Calculated properties

Calculations on rhombohedral Ga6O [R-3m] with PBEsol yield a lowest optical phonon at the zone centre (negative if imaginary) of 48.32 cm⁻¹. Calculations on trigonal Ca2PdAu3In2 [P3m1] (under an applied pressure of 2 GPa) with PBEsol yield a theoretical band gap of 0.00 eV. Calculations on cubic K2BiRuO6 [Fm-3m] with MACE-MPA-0 (machine-learned potential) yield a shear modulus (Hill average) of 40.51 GPa, a Young's modulus (Hill average) of 104.2 GPa, an elastic constant C11 of 166.5 GPa, an elastic constant C12 of 38.48 GPa, an elastic constant C44 of 29.57 GPa and a Poisson's ratio (Hill average) of 0.286. Calculations on monoclinic ordered Sr0.5Ca0.5P2 [C2] (under an applied pressure of 1 GPa) with HSE12 (remark: doubtful: the k-mesh, or the interpolation on it, may be too coarse) yield a density of states within about 0.2 eV of the Fermi level of 0.143 states/eV per atom. With HSE06, we obtain for AuTaS3 [Cmcm] (remark: doubtful) a theoretical band gap of 0.36 eV. With PBEsol, we obtain for hexagonal Pt2Ge3 [P6_3/mmc] (in the unit cell of Pt2Si3) a bulk modulus of 236 GPa. Calculations on orthorhombic MoPSb [Cmc2_1] (biaxially strained by -2.4% in the (100) plane) with LDA yield a density of states within about 0.2 eV of the Fermi level of 0.263 states/eV per atom. Calculations on BeAg2GeTe3S [P1] with PBEsol yield an onset of strong absorption (10 per μm) of 1.196 eV, a reflectance at 589 nm of 28.86 %, a refractive index at 589 nm of 2.998, an extinction coefficient at 589 nm of 0.934, a refractive index at 193 nm of 1.572 and an extinction coefficient at 193 nm of 2.010. With LDA, we obtain for triclinic CuMoSe4 [P1] (P1 configuration, 67% heteroatomic pairs) (remark: doubtful: it includes the strain energy of another functional's geometry) an energy relative to the P-1 order with 0% unlike pairs of 30.04 meV/atom. Calculations on trigonal ordered In0.5Ga0.5As0.5Sb0.5 [P3m1] with PBEsol yield a volume of 28.5 Å³/atom. Calculations on tetragonal Ca3NiN2O [P4/mmm] with r2SCAN (remark: not the ground state) yield a largest spin moment on one atom of 1.093 μB. Calculations on monoclinic C6Cl4O2 [P2_1/c] with LMBJ yield a theoretical band gap of 2.40 eV. Calculations on orthorhombic TiCo6Al5 [Cmmm] with SevenNet-l3i5 (machine-learned potential) yield a lowest optical phonon at the zone centre (negative if imaginary) of 135.3 cm⁻¹. Calculations on tetragonal indium monoselenide (InSe) [I4/mmm] (biaxially strained by -0.5% in the (001) plane) with PBEsol yield a density of states within about 0.2 eV of the Fermi level of 0.176 states/eV per atom, a mean Fermi velocity of 5.124 10⁵ m/s, an energy relative to the unstrained cell of 0.512 meV/atom and a mean in-plane stress, positive in tension of -0.642 GPa. Calculations on cubic manganese aluminum (MnAl) [Pm-3m] (under uniaxial strain of -0.75% in the [111] direction) with PBEsol+SOC yield a net moment of 0.93 μB/atom. Calculations on orthorhombic Tl2FeSe2 [Ibam] with PET-OMat-S (machine-learned potential) (remark: not the ground state) yield a lowest optical phonon at the zone centre (negative if imaginary) of 24.71 cm⁻¹.